Cs3Cd2PaO6 (space group P-3m1)
functional: r2SCAN
electron effective mass: 1.10 m_e

Rb2VO3 (space group Cmcm, orthorhombic)
functional: r2SCAN+U
electron effective mass: 1.90 m_e

CrSbI6 (space group C2, monoclinic)
functional: r2SCAN+U+rVV10
electron effective mass: 1.90 m_e

Li2AgTcF8 (space group Cmmm)
functional: r2SCAN
electron effective mass: 5.40 m_e

Zn3Mn2Ta6O20 (space group P1, triclinic)
functional: r2SCAN+U
electron effective mass: 0.93 m_e

KAgYBr6 (space group C2, monoclinic)
functional: r2SCAN+rVV10
electron effective mass: 7.00 m_e

Cs2NiPd3F12 (space group C2/m, monoclinic)
functional: r2SCAN+U
electron effective mass: 9.90 m_e

CaLuO(BO3) (space group Pnma, orthorhombic)
functional: r2SCAN
electron effective mass: 0.54 m_e